Computed values

Cd2Pb2STe3 [No. 156] was studied in PBEsol, where its hole mass (harmonic mean over directions) equals 0.530 m_e. Ga4AlN5 [I-4] was studied in PET-OMAD-S (machine-learned potential), where its lowest optical phonon at the zone centre (negative if imaginary) equals 186.7 cm⁻¹, its mean lattice thermal conductivity at 300 K equals 92.87 W/(m K), its lattice thermal conductivity across the c axis at 300 K equals 93.91 W/(m K), its lattice thermal conductivity along the c axis at 300 K equals 90.81 W/(m K) and its mean lattice thermal conductivity at 300 K with a single isotope of each element equals 99.24 W/(m K). Within PBEsol, Fr2ZnF5 [No. 123] ([110] axis strained uniaxially by -2%) is found to have an energy relative to the unstrained cell of 0.487 meV/atom and a uniaxial stress, positive in tension of -0.359 GPa. Within PBEsol, CsVSe3 [No. 20] is found to have a lowest optical phonon at the zone centre (negative if imaginary) of 40.85 cm⁻¹. HfNiC [P-62m] was studied in PBEsol (remark: without LO-TO splitting), where its highest zone-center phonon equals 468 cm⁻¹. Within LDA, RbBaCO3F [No. 187] is found to have a calculated smallest direct gap of 3.959 eV. Within r2SCAN, ZrRuFeSn [F-43m] is found to have a lattice constant a of 6.333 Å, a density of 9.592 g/cm³ and a mean distance to the nearest neighbour of 2.742 Å. Within PBEsol, ZrNb2Pt [No. 131] is found to have a lowest optical phonon at the zone centre (negative if imaginary) of 88.36 cm⁻¹, a resistivity from phonons at 300 K (in the basal plane) of 57.55 μΩ cm, a resistivity from phonons at 300 K (along c) of 26.24 μΩ cm, an electron-phonon coupling constant λ of 0.403 and an electrons' mean free path at 300 K of 4.569 nm. MgZn3Se2Te2 [P3m1] was studied in PBEsol+D3, where its hole mass (harmonic mean over directions) equals 0.248 m_e. LaPtGe2Sn [No. 107] was studied in HSE06, where its calculated band gap equals 0.00 eV. Within LDA, ZrTiMoCu [No. 216] is found to have a volume of 15.5 Å³ per atom. Within r2SCAN+rVV10, KRbSnCl6 [No. 156] (remark: doubtful: the cell and its end members may not have kept one structure) is found to have an energy of mixing from Rb2SnCl6 and K2SnCl6 in the P-3m1 structure of 0.518 meV/atom.